At the r²SCAN level, MgZnO₂:W (space group Pmc2₁) with W substituting 12.5% of Zn, [W_Zn] = 2.6×10²¹ cm⁻³ (ordered (non-random) alloy, ordered array of neutral dopants, undoped-host r2SCAN cell, site point group Cs, SOC off) (remark: not checked against measurements; the host is distorted throughout the cell; another form is close in energy, and other methods may prefer it) shows a supercell magnetic moment per dopant atom of 2 μ_B, a local spin moment m_W of 1.45 μ_B and a magnetic moment on the neighbours of W of 0.13 μ_B.

According to r²SCAN, a V_{O}-Mg_{Ti} pair in tetragonal strontium titanate (charge 0, on the O site with 2 Ti at 1.96 Å and 4 Sr at 2.76 Å, atom: Mg with 5 O at 1.93 to 2.00 Å, part of the defect) has a net Bader charge on Mg in the ground state of 1.66 e.

According to r²SCAN with HSE06 band edges, a Ru_{Zn} center in cubic MgZn₃Se₄ in No. 215 (alloy with ordered site occupancies, growth conditions best suited to forming the defect, μ_Ru − μ_Ru(elemental) = 0 eV, μ_Zn − μ_Zn(elemental) = -0.92 eV) (remark: an unsure finite-size correction; not checked against measurements) has an energy of formation for net charge +3 with the electron chemical potential at the VBM of 1.31 eV.

According to HSE06 ΔSCF on r²SCAN+rVV10 geometries, a C atom (bonded to 3 H and C; C-C 1.53 Å) of intact adsorbed Ru(EtCp)2 on bare (0001) β-Si₃N₄ (adsorbed at an areal density of 0.67/nm²) (remark: its lab check passed, but had no case like this; the surface is metastable, as it has a lower form; partly dissociated, with a bond stretched by over 18%) has a C 1s binding energy (referenced to the vacuum level of the adsorbate-free surface, calibrated to one measured line) of 290.54 eV.

According to PBEsol + Kubo-Greenwood, random substitution of rhodium by zinc in cubic rhodium (Rh) in No. 225 (concentration of 2.9 per 100 host sites, no thermal vibrations, isotropic average) has a residual electrical resistivity of 9.2 μΩ·cm and a ρ_res/c (c = defect concentration) of 3.2 μΩ cm per % of sites.

At the rev-vdW-DF2 level, the transition state for Cl diffusion into Ru(0001) (1.7 Cl/nm², most stable surface site ↔ most stable subsurface site at 2.15–4.3 Å depth) (remark: rough, as the saddle is mainly a motion of other atoms; the saddle leads to a state with a displaced host atom) shows a Cl local-mode frequency, lower of two normal to the migration path, host frozen of 377 cm^-1 and a wavenumber ν̃ of the higher of two localised Cl modes across the path in a static lattice of 382 cm^-1.

According to binary-encounter-Bethe (BEB) theory on Hartree-Fock orbitals with an ωB97M-V threshold, gaseous ZnEt2(OH2) (name: aquadiethylzinc) (remark: this method missed its lab check) has a maximum total electron-impact ionization cross section of 16.7 Å².

According to DD-r²SCAN, interstitial H in wurtzite BeO in P63mc (net spin 0 μB at charge +1 and 1 μB at charge 0, in a metastable form at charge +1) (remark: one charge is never the lowest (negative U); other motions may carry the capture; one vibration describes it poorly; the carrier changes its orbital on the way; such barriers missed their lab check, and real ones can be far lower) has a nonradiative hole capture barrier in the Marcus approximation, charge state 0 before capture of 0.40 eV.

At the r²SCAN level, a Zn_{Ga}-Ca_{Ga} pair in beta-gallium oxide in No. 12 (lowest-energy structure taken separately for each charge) (remark: the pair may not be bound; not checked against measurements) shows a relaxation volume in charge state -2 with the Fermi level at the valence band maximum of 16.2 Å³, a relaxation volume ΔV_rel of the -2 charge state, Fermi energy at the conduction band edge of 1.7 Å³, a biaxial strain coefficient of the formation energy ((001) plane, tensile strain positive) in charge state -2, Fermi energy at the valence-band maximum of -274 meV/% and a dE_f/dε (uniaxial stress ∥ [100], tensile ε > 0, q = -2, EF = E_VBM) of -61 meV/%.

At the ωB97X-D3(BJ) level, the transition state of the gas-phase oxidative addition Rh(C2H4)2(acac) + HI → RhH(C2H4)2(acac)I (singlet path; acac: acetylacetonate) shows an imaginary frequency ν‡ (absolute value) of 153 cm^-1 and a Hirshfeld group charge Q of the atoms originating from the first reactant of 0.17 e.

According to r²SCAN, Cl on O's site in amorphous In-Ga oxide (In:Ga = 3:1) (at an O site originally bonded to Ga at 1.89 Å, Ga at 1.98 Å, In at 2.15 Å, In at 2.45 Å) (remark: a learned potential made the glass; not checked against measurements; one site in one model; includes a lasting rearrangement of the glass) has a Fermi level, counted upwards from the conduction band minimum, at which the ion takes two electrons and parts into a neutral O vacancy and a distant ion (charge +1) of 1.19 eV.

At the r²SCAN level, V migration by the vacancy mechanism in Nb2N in P-31m (on Nb's site, paired with a vacancy of Nb) shows a Bader atomic charge of vanadium in the transition-state configuration of 0.85 e, a V magnetic moment at the saddle point of 0 μ_B, a transition-state relaxation volume of -5.6 Å³, a shortest V-N interatomic distance at the saddle point of 2.04 Å and a shortest V-Nb interatomic distance at the saddle point of 2.55 Å.

At the PBE0-D3(BJ)/SMD//B3LYP-D4 level, the wet-etch step in which HF in water breaks the Ge-O bond of the GeO₂ cluster model Ge(OH)₃-OGe(OH)₃ (explicit solvation by 2 further H2O, 1 mol dm⁻³ etchant, by an associative mechanism) (remark: this method missed its lab check; the change with temperature is unreliable) shows a decadic logarithm of the Eyring–Polanyi rate per bond in s⁻¹ at 80 °C with etchant at 1 mol dm⁻³ of 5.1.

According to PBEsol on r²SCAN geometries, an In_{C} center in cubic titanium carbide (TiC) in No. 225 (remark: not checked against measurements) has a solution energy of In relative to bulk In and diamond of 5.98 eV.

At the LAK on r²SCAN geometries level, an O atom (bonded to 4 Zn; 3.03 Å from the defect) at interstitial H (charge +1; as a hydroxyl; nearest metals Ga at 2.4 Å, In at 2.5 Å, Zn at 2.6 Å, Zn at 2.7 Å and In at 3.2 Å) in amorphous 2:1:3 indium-gallium-zinc oxide (remark: such values missed their lab check; a learned potential made the glass; includes a lasting rearrangement of the glass) shows a C_Q(¹⁷O) of 1.66 MHz.

At the r²SCAN ΔSCF on r²SCAN+rVV10 geometries level, a C atom (in C5H14OSbSiTe; bonded to 2 H, O and C) of the adsorbed product of the step O-Sb(OEt)2* + Te(SiMe3)2 → O-Sb(OEt)(Te(SiMe3))* + SiMe3(OEt) (earlier: Sb(OEt)3 binds at O-H and loses OEt as EtOH) on OH-terminated α-cristobalite SiO₂(101) bearing 4.9 single Si–OH groups per square nanometer (adsorbed at an areal density of 0.61/nm²) (remark: its lab check passed, but had no case like this; the product may have lower forms; less sure, as electrons probably drifted into a level that the hole pulls down) shows a C 1s binding energy (referenced to the vacuum level of the adsorbate-free surface, calibrated to one measured line) of 291.92 eV.

At the HSE06 level, a Te_{Si}-Bi_{Si} pair in diamond cubic silicon (lowest-energy structure taken separately for each charge) (remark: the pair may not be bound; a charge isn't stable at this strain) shows a thermodynamic transition level +3/+1 above the valence band edge for -2% biaxial strain on (001), in the most stable defect orientation of -0.032 eV and a thermodynamic transition level +3/+1 above the valence band edge for +2% biaxial strain on (001), in the most stable defect orientation of -0.062 eV.

According to HISS + transition-state theory with r²SCAN prefactors, an interstitial O₂ molecule in 2:1:2 amorphous In-Ga-Zn oxide (ratio In:Ga:Zn) (mean over sites next to voids) (remark: a learned potential made the glass; not checked against measurements; it may sooner change its charge at most sites; a lower hop is often missed; one hop doesn't show how mobile it is) has a log10 of the lowest-barrier hop's rate per second, charge 0, O₂ moving to another site, at 100 °C of -7.2, a log10 of the lowest-barrier hop's rate per second, charge 0, O₂ moving to another site, at 250 °C of -1.8 and a log10 of the lowest-barrier hop's rate per second, charge 0, O₂ moving to another site, at 400 °C of 1.3.

At the harmonic transition-state theory on rev-vdW-DF2 level, the surface step Al(CH3)2(C5H5)* → Al(CH3)(C5H5)* + CH₃* on IrAl(110), Al/Ir-terminated (remark: this method missed its lab check on barriers; an adsorbate's ring lies on the surface, and has nearly left its metal; close to its periodic image, so may depend on the cell's size) shows a base-10 logarithm of the forward reaction rate constant in s⁻¹ at 200 °C of 10.0, a base-10 logarithm of the forward reaction rate constant in s⁻¹ at 300 °C of 10.5, a base-10 logarithm of the forward reaction rate constant in s⁻¹ at 400 °C of 10.9 and a lg(k_rev/s⁻¹) at 300 °C, site-normalised, unit coverages of 6.8.

At the r²SCAN level, vacancy-mediated Au diffusion in cubic ruthenium aluminide (RuAl) in No. 221 (begun from Au on an Al site and an Al vacancy, lowest pair configuration with Au relocated to an Ru site) (remark: not checked against measurements; a structure wasn't relaxed in its final electronic state; the lowest pair isn't fully relaxed; a lower, disordered structure isn't counted; an upper bound; activation energies built on it missed their lab check) shows a migration barrier in all three dimensions of 3.41 eV and a highest transition-state energy among the impurity hops, referenced to the ground-state impurity–vacancy complex of 1.12 eV.

According to transition-state theory on HSE06-D3(BJ)//r²SCAN+rVV10, the reaction GaCH3(g) + H* → GaH(CH3)* (insertion in a surface bond) at a surface N atom on H-covered InN(000-1) (H on three top atoms in four, 1.30 nm² cell) (remark: not checked against measurements) has a log₁₀ of the rate of crossing the barrier from the gas, per free site, in s⁻¹, at p = 1 Torr and T = 550 °C of 4.4, a log₁₀ of the rate of crossing the barrier from the gas, per free site, in s⁻¹, at p = 1 Torr and T = 700 °C of 4.1, a lg(k/s⁻¹), adsorbed state → TS, at 400 °C of 4.2, a lg(k/s⁻¹), adsorbed state → TS, at 550 °C of 5.8 and a lg(k/s⁻¹), adsorbed state → TS, at 700 °C of 7.0.

According to r²SCAN, interstitial H next to interstitial H in ZnTe in F-43m (charge 0, nearly D2d symmetry, local vibrational mode: the 4th highest of 4, a hindered rotation of H2, far from harmonic, degenerate, in a phonon gap) has a fraction of the mode's kinetic energy on a nearby Zn atom (4th largest contribution among 4 such atoms) of 0.07 and an angle between ⟨110⟩ and the displacement of one of the two H atoms in the defect of 9 °.

According to ωB97M-V//ωB97X-D3(BJ), the gas-phase dissociation WOCl4(NCMe)⁻ (in loosely held pieces) → WOCl3(NCMe)⁻ (rearranged) + Cl (NCMe: acetonitrile) (remark: not checked against measurements; the ion may have a lower form) has a dissociation energy (T = 0 K) of 3.44 eV.

According to PBE0-D3(BJ)/SMD//B3LYP-D4, aqueous Si-Ge scission with NH₂O⁻ as the etching species (SiH₂(OH)-GeH₃ cluster for SiGe) (explicit solvation by 3 further H2O, 1 mol dm⁻³ etchant, by an associative mechanism) (remark: this method missed its lab check) has a ΔGRC relative to isolated reactants (T = 25 °C) of -17.5 kJ mol⁻¹, a relative Gibbs energy of TS1 (Si-O bond forming and H transfer, 25 °C, separated reactants taken as zero) of 16.2 kJ mol⁻¹, a Gibbs free energy of the first intermediate (adduct) relative to the separated reactants at 25 °C of -10.7 kJ mol⁻¹, a Gibbs free energy change ΔG on going from the separated reactants to the second TS (Si–Ge scission) at 25 °C of -2.7 kJ mol⁻¹, a relative Gibbs energy ΔG of INT2 (bond cleaved, incoming group bound to the central atom, 25 °C, separated reactants as zero) of -21.9 kJ mol⁻¹ and a free energy of the H-transfer transition state TS3 relative to the isolated reactants at 25 °C of -11.8 kJ mol⁻¹.

At the ωB97M-V//ωB97X-D3(BJ) level, the gas-phase dissociation Ni(OH)(dmap)⁻ → Ni(OH) + dmap⁻ (dmap: 1-dimethylamino-2-propoxo) (remark: not checked against measurements) shows a dissociation energy (T = 0 K) of 3.23 eV.

According to HSE06 on r²SCAN geometries, an O atom (bonded to 4 Zn; 3.09 Å from the defect) at an O vacancy holding one H (charge +1; as H on metal; the missing O was bonded to 1 Ga and 2 Zn; nearest metals Ga at 1.8 Å, Zn at 1.9 Å, Zn at 2.4 Å, Zn at 3.3 Å and Zn at 3.6 Å) in a-Ga-Zn-O (cation ratio Ga:Zn = 1:5) (remark: such values missed their lab check; a learned potential made the glass) has a C_Q(¹⁷O) of -1.39 MHz.

At the PBEsol on HSE06 geometries level, Ir on Ga's site in InGaZnO4 in P2/m (Ga and Zn ordered in rows, charge 0, spin 1, about Cs symmetry, nucleus: In with 6 O at 2.15 to 2.23 Å, 3.65 Å from the atom with the most spin, mean of 2 alike) (remark: the isotropic part lacks core polarization) shows an isotropic hyperfine coupling constant a_iso for ¹¹⁵In of 2.05 MHz and a b(¹¹⁵In) (A∥ = a + 2b) of 0.57 MHz.

According to HSE06, a Ca_{Al}-Be_{Al} pair in 2H-aluminum nitride (lowest-energy structure taken separately for each charge) (remark: the pair may not be bound; its two charges lie on unlike sites or axes; not checked against measurements) has a double acceptor level (1-/2-) above Ev of 2.05 eV, a pressure coefficient of ε(-1/-2) − EV of 10 meV/GPa and a rate of change with pressure of EC − ET for the (-1/-2) level of 34 meV/GPa.

According to LC-ωPBE-D3(BJ)/SMD//B3LYP-D4, aqueous Si-N scission with H₂PO₄⁻ as the etching species (Si(CH₃)(NH₂)₂-NHSiH₃ cluster for SiCN) (explicit solvation by 3 further H2O, 1 mol dm⁻³ etchant, by an associative mechanism) (remark: this method missed its lab check; the change with temperature is unreliable; probably overstates the barrier, as another protonated group would leave first; ωB97M-V's Si-N barriers are far below those from measured etch rates) has a decadic logarithm of the Eyring–Polanyi rate per bond in s⁻¹ at 80 °C with etchant at 1 mol dm⁻³ of 6.4 and a decadic logarithm of the Eyring–Polanyi rate per bond in s⁻¹ at 160 °C with etchant at 1 mol dm⁻³ of 6.8.

At the optB86b-vdW on r²SCAN geometries level, dissolved Mn in Ni3Si in Pm-3m (rich limits set by the pure elements or spontaneous vacancies, ignoring other compounds) (remark: not checked against measurements) shows a Q_int (equilibrium, Ni-rich, from the most stable site) of 4.25 eV and a Q_int (equilibrium, Si-rich, from the most stable site) of 4.43 eV.

At the r²SCAN on HSE06 geometries level, a V_{Y}-N_{O} pair in cubic yttrium oxide in No. 206 (charge -3, spin 1/2, on the Y site with 6 O at a mean 2.28 Å, about C1 symmetry, nucleus: O with 3 Y at 2.13 to 2.23 Å, 3.25 Å from the atom with the most spin) shows an oxygen-17 quadrupole coupling constant (QCC) of -1.36 MHz and an integrated spin magnetization in the atom's Voronoi volume of 0.015 electrons.

According to r²SCAN, a Ga atom (bonded to 5 O; 3.05 Å from the defect) at an O vacancy holding one H (charge -1; as H on metal; the missing O was bonded to 3 Ga; nearest metals Ga at 1.6 Å, Ga at 1.8 Å, Ga at 2.5 Å, Ga at 3.4 Å and Ga at 3.6 Å) in a-In-Ga-O (cation ratio In:Ga = 1:5) (remark: such values missed their lab check; a learned potential made the glass; metals trap two of the electrons, and in HSE06 such forms are almost never as stable as charge +1; the sign means little, as η is near 1) has a C_Q(⁷¹Ga) of 12.3 MHz and a quadrupole asymmetry parameter η of 0.96.